Computed values

## amorphous InGaZnO4 generated with a cooling rate of 3 K/ps, O atom (neighbours Zn at 2.03 Å (which has 3 O), In at 2.15 Å (6 O), In at 2.16 Å (6 O), In at 2.31 Å (6 O); 2.64 Å from the defect) at an O vacancy with one H 2.2 Å away (charge -1; as H on metal; the missing O was bonded to 2 Ga and 1 Zn; the metals nearest to the vacant site are Ga at 1.6 Å, Ga at 1.6 Å, Zn at 2.1 Å, Ga at 3.2 Å and Zn at 3.4 Å)
DFT (r2SCAN) results
remark: not checked against measurements; a learned potential made the glass; metals trap two of the electrons, and in HSE06 such forms are almost never as stable as charge +1; without the cell's charged background, about 0.2 eV higher per unit of positive charge; with the core hole its sign may differ
initial-state O 1s binding-energy shift (relative to its element's mean in the defect-free film): -0.42 eV
initial-state O 1s binding-energy shift (relative to the same atom without the defect): -0.58 eV

## amorphous 10:1:1 indium-gallium-zinc oxide, O atom (bonded to 3 In and 1 Zn; 3.30 Å from the defect) at interstitial H (charge +1; as a hydroxyl; nearest metals Zn at 2.5 Å, In at 2.8 Å, In at 2.9 Å, In at 3.0 Å and In at 3.0 Å)
DFT (r2SCAN) results
remark: not checked against measurements; a learned potential made the glass; the structure isn't a minimum in HSE06; includes a lasting rearrangement of the glass; without the cell's charged background, about 0.2 eV higher per unit of positive charge; with the core hole its sign may differ
initial-state O 1s binding-energy shift (relative to its element's mean in the defect-free film): 0.07 eV
initial-state O 1s binding-energy shift (relative to the same atom without the defect): -0.18 eV

## amorphous In-Ga-Zn oxide (In:Ga:Zn = 1:4:1), O atom (bonded to 1 In and 2 Ga; 3.09 Å from the defect) at an O vacancy (charge +2; the missing O was bonded to 3 Ga; nearest metals Ga at 1.6 Å, Ga at 2.3 Å, Ga at 3.0 Å, Ga at 3.2 Å and Ga at 3.3 Å)
DFT (r2SCAN) results
remark: not checked against measurements; a learned potential made the glass; includes a lasting rearrangement of the glass; without the cell's charged background, about 0.2 eV higher per unit of positive charge; with the core hole its sign may differ
initial-state O 1s binding-energy shift (relative to its element's mean in the defect-free film): -0.50 eV
initial-state O 1s binding-energy shift (relative to the same atom without the defect): 0.12 eV

## amorphous ternary oxide containing indium and zinc in a mole ratio of 2 to 1, O atom (bonded to 2 In and 2 Zn; 3.48 Å from the defect) at interstitial H (charge +1; as a hydroxyl; nearest metals Zn at 2.5 Å, In at 2.6 Å, In at 2.7 Å, In at 3.1 Å and Zn at 3.1 Å)
DFT (r2SCAN) results
remark: not checked against measurements; a learned potential made the glass; includes a lasting rearrangement of the glass; without the cell's charged background, about 0.2 eV higher per unit of positive charge; with the core hole its sign may differ
initial-state O 1s binding-energy shift (relative to its element's mean in the defect-free film): -0.14 eV
initial-state O 1s binding-energy shift (relative to the same atom without the defect): -0.21 eV